First-principles data

trigonal Al2O9TiY3 (P-3m1, trigonal), same cell size and shape as La3TiAl2O9 by DFT-r2SCAN -> average distance from each atom to its closest neighbor 2.021 Å, ⟨dNN⟩ (Y site, 12-fold coordination) 2.718 Å
tetragonal CuRu4 (I4/m, tetragonal), +1.8% shear, axes [100] and [001] by DFT-r2SCAN -> average distance from each atom to its closest neighbor 2.614 Å, minimum first-shell distance around Cu 2.603 Å, longest center-to-vertex distance in the Cu coordination polyhedron 2.720 Å
trigonal B3In3N4P2 (P3m1, trigonal), same cell size and shape as Ga3B3N4P2 by r2SCAN+rVV10 -> average distance from each atom to its closest neighbor 1.753 Å, d_avg (In site to first-shell neighbours) 2.043 Å
tetragonal Cr2Ru3Sn (P4/mmm, tetragonal), same cell size and shape as Cr2Ru3Al by DFT-PBEsol -> average distance from each atom to its closest neighbor 2.520 Å, ⟨dNN⟩ (Sn site, 14-fold coordination) 2.822 Å
La3ZrIr2Rh2 (P4mm), on the lattice of Y3ZrIr2Rh2 by DFT-r2SCAN -> average distance from each atom to its closest neighbor 2.879 Å, ⟨dNN⟩ (La site, 14-fold coordination) 3.167 Å
triclinic C20H20F6O4PS12 (P-1, triclinic), +1.5% uniaxial deformation along [010], cell otherwise fixed by r2SCAN+D3(BJ) -> average distance from each atom to its closest neighbor 1.326 Å, minimum first-shell distance around H 1.085 Å, longest center-to-vertex distance in the H coordination polyhedron 1.097 Å
orthorhombic CuInTe2 (copper indium telluride) (Pmn2_1, orthorhombic), +3% (001) biaxial strain, out-of-plane dimension fixed by DFT-r2SCAN -> average distance from each atom to its closest neighbor 2.691 Å, minimum first-shell distance around Cu 2.623 Å, longest center-to-vertex distance in the Cu coordination polyhedron 2.727 Å
rhombohedral BaCa3Cu2Rh6 (R3m, rhombohedral), same cell size and shape as BaCa3Pt6Cu2 by DFT-r2SCAN -> average distance from each atom to its closest neighbor 2.776 Å, ⟨dNN⟩ (Rh site, 12-fold coordination) 2.945 Å
rhombohedral O7PV3 (R3m, rhombohedral), 120° magnetic order by DFT-PBEsol -> average distance from each atom to its closest neighbor 1.726 Å
orthorhombic Fe2NiPd3Pt2 (Amm2, orthorhombic), same cell size and shape as Fe2Co3Pt2Ni by DFT-PBEsol -> average distance from each atom to its closest neighbor 2.403 Å, ⟨dNN⟩ (Pd site, 13-fold coordination) 2.637 Å
tetragonal GeMoSi3W (P4mm, tetragonal), +2.25% (001) biaxial strain, out-of-plane dimension fixed by DFT-r2SCAN -> average distance from each atom to its closest neighbor 2.591 Å, minimum first-shell distance around Ge 2.612 Å, longest center-to-vertex distance in the Ge coordination polyhedron 2.741 Å
trigonal CGe6Si (P3m1, trigonal), -3.6% (0001) biaxial strain, out-of-plane dimension fixed by DFT-r2SCAN -> average distance from each atom to its closest neighbor 2.218 Å, minimum first-shell distance around C 1.976 Å, longest center-to-vertex distance in the C coordination polyhedron 1.976 Å
tetragonal CoNi10Rh (I4/mmm, tetragonal), +0.75% shear, axes [001] and [110] by DFT-r2SCAN -> average distance from each atom to its closest neighbor 2.460 Å, minimum first-shell distance around Co 2.484 Å, longest center-to-vertex distance in the Co coordination polyhedron 2.552 Å
URuGa5 (P4/mmm), +2.4% shear strain between [110] and [001] by DFT-PBEsol (remark: not the ground state) -> average distance from each atom to its closest neighbor 2.620 Å, minimum first-shell distance around U 2.909 Å, longest center-to-vertex distance in the U coordination polyhedron 3.334 Å
orthorhombic HSScSe (Cmc2_1, orthorhombic), +3% (010) biaxial strain, out-of-plane dimension fixed by r2SCAN+D3(BJ) -> average distance from each atom to its closest neighbor 2.041 Å, minimum first-shell distance around S 2.612 Å, longest center-to-vertex distance in the S coordination polyhedron 2.630 Å
rhombohedral As3In7P2Sb2 (R3m, rhombohedral), +1.5% uniaxial deformation along [0001], cell otherwise fixed by DFT-r2SCAN -> average distance from each atom to its closest neighbor 2.653 Å, minimum first-shell distance around Sb 2.766 Å, longest center-to-vertex distance in the Sb coordination polyhedron 2.862 Å
NiCu2 (Cmmm), on the lattice of NiAu2 by DFT-r2SCAN -> average distance from each atom to its closest neighbor 2.669 Å, ⟨dNN⟩ (Cu site, 12-fold coordination) 2.799 Å
trigonal Au2CoInNi (P3m1, trigonal), same cell size and shape as CoAu2AgIn by DFT-PBEsol -> average distance from each atom to its closest neighbor 2.623 Å, ⟨dNN⟩ (Ni site, 8-fold coordination) 2.813 Å
trigonal Cd4SeTe3 (P3m1, trigonal), same cell size and shape as Cd4STe3 by DFT-r2SCAN -> average distance from each atom to its closest neighbor 2.746 Å, ⟨dNN⟩ (Se site, 4-fold coordination) 2.691 Å
rhombohedral GaIn3Se2Te2 (R3m, rhombohedral), +2.4% (0001) biaxial strain, out-of-plane dimension fixed by HSE06+D3 -> average distance from each atom to its closest neighbor 2.720 Å, minimum first-shell distance around Ga 2.612 Å, longest center-to-vertex distance in the Ga coordination polyhedron 2.644 Å
orthorhombic InS (indium monosulfide) (Pnnm, orthorhombic), +3.38% shear, axes [010] and [100] by DFT-r2SCAN -> average distance from each atom to its closest neighbor 2.525 Å, minimum first-shell distance around S 2.518 Å, longest center-to-vertex distance in the S coordination polyhedron 2.565 Å
tetragonal IrTa2 (I4/mmm, tetragonal), +2% uniaxial deformation along [001], cell otherwise fixed by DFT-r2SCAN -> average distance from each atom to its closest neighbor 2.807 Å, minimum first-shell distance around Ir 2.807 Å, longest center-to-vertex distance in the Ir coordination polyhedron 2.889 Å
rhombohedral SSn5Te4 (R3m, rhombohedral), +3% (11-20) biaxial strain, out-of-plane dimension fixed by DFT-PBEsol -> average distance from each atom to its closest neighbor 2.973 Å, minimum first-shell distance around Sn 2.730 Å, longest center-to-vertex distance in the Sn coordination polyhedron 3.459 Å
rhombohedral Gd2C (digadolinium carbide) (R-3m, rhombohedral), -3% uniaxial deformation along [0001], cell otherwise fixed by DFT-PBEsol -> average distance from each atom to its closest neighbor 2.462 Å, minimum first-shell distance around C 2.462 Å, longest center-to-vertex distance in the C coordination polyhedron 2.462 Å
Cu2TiSe2Te (Imm2), on the lattice of Cu2SnSe2Te by DFT-r2SCAN -> average distance from each atom to its closest neighbor 2.477 Å, ⟨dNN⟩ (Ti site, 4-fold coordination) 2.562 Å
tetragonal As4Cd2InV (I-4, tetragonal), +1.5% (001) biaxial strain, out-of-plane dimension fixed by DFT-r2SCAN -> average distance from each atom to its closest neighbor 2.489 Å, minimum first-shell distance around Cd 2.691 Å, longest center-to-vertex distance in the Cd coordination polyhedron 2.717 Å
tetragonal CuNa5O2Te (P4/mmm, tetragonal), +2.4% shear, axes [100] and [001] by DFT-HSE06 -> average distance from each atom to its closest neighbor 2.272 Å, minimum first-shell distance around Na 2.361 Å, longest center-to-vertex distance in the Na coordination polyhedron 2.417 Å
1T-chromium ditelluride, same cell size and shape as NbTe2 by r2SCAN+rVV10 -> average distance from each atom to its closest neighbor 2.702 Å, ⟨dNN⟩ (Cr site, 6-fold coordination) 2.702 Å
trigonal BaSb2O6 (barium antimonate) (P-31m, trigonal), same cell size and shape as PbSb2O6 by DFT-PBEsol -> average distance from each atom to its closest neighbor 2.063 Å, ⟨dNN⟩ (Ba site, 6-fold coordination) 2.595 Å
In5AlP5Sb (P3m1), +2% uniaxial strain along [1-100], other dimensions held by DFT-r2SCAN -> average distance from each atom to its closest neighbor 2.542 Å, minimum first-shell distance around P 2.363 Å, longest center-to-vertex distance in the P coordination polyhedron 2.595 Å
tetragonal Pd2Si2Sr (P4/nmm, tetragonal), +1.12% shear, axes [001] and [110] by DFT-r2SCAN -> average distance from each atom to its closest neighbor 2.630 Å, minimum first-shell distance around Sr 3.265 Å, longest center-to-vertex distance in the Sr coordination polyhedron 3.791 Å
Sn2VMo2Se10 (P-3m1), on the lattice of Sn2VMo2S10 by rVV10 -> average distance from each atom to its closest neighbor 2.597 Å, ⟨dNN⟩ (Se site, 3-fold coordination) 2.598 Å